[r2SCAN on r2SCAN+rVV10 geometries] unsupported (001) nanosheet comprising 6 cationic layers of m-Hf0.5Zr0.5O2 (P21/c), Hf and Zr in alternate planes, 2×1 cell, bare, doped with 1 Ti for Hf per 53 Å² cell, dopants in the outermost cation layer at the face with the lower vacuum level before doping (remark: the same calculation in r2SCAN+rVV10 missed its lab check; includes a lasting rearrangement of the host): Ti segregation energy relative to the film centre (negative if favourable) = -0.803 eV per Ti